{"formula": "Ba6AgAu2", "sg": "Pnnm", "xc": "r²SCAN", "number of electrons in occupied 5p states per Ba atom": 6.0, "occupied Ba 5p band centre relative to E_F [eV]": -14.73, "number of electrons in occupied 4d states per Ag atom": 9.9, "occupied Ag 4d band centre relative to E_F [eV]": -5.25, "number of electrons in occupied 5d states per Au atom": 9.8, "occupied Au 5d band centre relative to E_F [eV]": -4.91}
{"formula": "tetragonal BaCa2Au2", "sg": "I4/mmm", "xc": "r²SCAN", "number of electrons in occupied 5p states per Ba atom": 6.0, "occupied Ba 5p band centre relative to E_F [eV]": -14.51, "number of electrons in occupied 5d states per Au atom": 9.8, "occupied Au 5d band centre relative to E_F [eV]": -4.80}
{"formula": "tetragonal Ce2Ni3ZnSi4", "sg": "P-4m2", "xc": "r²SCAN", "number of electrons in occupied 5d states per Ce atom": 2.7, "occupied Ce 5d band centre relative to E_F [eV]": -3.01, "number of electrons in occupied 4f states per Ce atom": 1.1, "occupied Ce 4f band centre relative to E_F [eV]": -0.65, "number of electrons in occupied 3d states per Ni atom": 8.8, "occupied Ni 3d band centre relative to E_F [eV]": -2.38}
{"formula": "orthorhombic Sc2ZrPt", "sg": "Cmcm", "xc": "r²SCAN", "number of electrons in occupied 3d states per Sc atom": 1.8, "occupied Sc 3d band centre relative to E_F [eV]": -1.63, "number of electrons in occupied 4d states per Zr atom": 3.1, "occupied Zr 4d band centre relative to E_F [eV]": -1.44, "number of electrons in occupied 5d states per Pt atom": 8.9, "occupied Pt 5d band centre relative to E_F [eV]": -4.08}